First-principles data

| crystal | symmetry | system | theory | remark | result |
|---|---|---|---|---|---|
| BaPtSb (barium platinum antimonide) | No. 187 | - | r2SCAN meta-GGA | - | bulk resistivity at room temperature 43.7 uOhm cm |
| NaAlMo2O8 | P-3m1 | - | DFT (PBEsol) | - | E$_{f}$ -2.25 eV/atom |
| Al$_{2}$BP$_{3}$ | No. 156 | -0.5% biaxial strain parallel to (0001) | DD-PBE0 | - | computed energy band gap 1.60 eV |
| InGa$_{3}$Al$_{2}$Sb$_{6}$ (indium gallium aluminum antimonide) | No. 25 | - | DFT-LDA | - | computed energy band gap 0.26 eV |
| intermetallic AgYAl$_{4}$ | No. 71 | lattice fixed to that of MgYAl$_{4}$ | HSE06 hybrid DFT | - | mean density of states in a window of roughly ±0.2 eV centred on E$_{F}$ 0.364 states/eV per atom |
| Ti$_{2}$NbCoIr$_{2}$Al$_{6}$ | No. 38 | - | r2SCAN meta-GGA | - | density 7.567 g/cc; ⟨d$_{NN}$⟩ 2.585 angstrom; length of lattice vector a 6.947 angstrom; b 4.089 angstrom; lattice parameter c 12.27 angstrom; average distance d$_{avg}$ from Ti to the 12 nearest atoms 2.852 angstrom |
| SiC$_{2}$P$_{4}$ | No. 224 | - | r2SCAN meta-GGA | - | computed energy band gap 0.00 eV |
| AlRuGa | Cmcm | - | DFT (PBEsol) | without LO-TO splitting | highest optical phonon frequency at Γ 378 cm^-1 |